| Crystal | Case | Theory | Remark | ¹¹⁵In NMR quadrupolar coupling parameter C_Q [MHz] | Quadrupolar asymmetry parameter η_Q |
|---|---|---|---|---|---|
| amorphous In-Ga-Zn oxide (In:Ga:Zn = 5:1:6) | In atom (with a share of the trapped electrons; neighbours O at 2.15, 2.17 and 2.18 Å; nearest metal Zn at 2.67 Å; 4.34 Å from the defect) at interstitial H (charge -1; as a hydroxyl; nearest metals In at 2.6 Å, In at 2.7 Å, In at 2.7 Å, Zn at 2.8 Å and Ga at 2.9 Å) | r2SCAN | such values missed their lab check, which had only other elements; a learned potential made the glass; metals trap two of the electrons, and in HSE06 such forms are almost never as stable as charge +1; includes a lasting rearrangement of the glass | 372 | 0.79 |